Task: estimate the DFT (r2SCAN) result for an O vacancy with added H near the interface of amorphous Al2O3 on β-Ga2O3(-201) (1.1 Å into the β-Ga2O3 from interface 1) (remark: one site in one model; the passivant doesn't stay bonded at the defect; its depth differs with its charge; the same calculation in HSE06 missed its lab check).
Answer: ε(+3/+1) − E$_{VBM}$(β-Ga$_{2}$O$_{3}$) 1.37 eV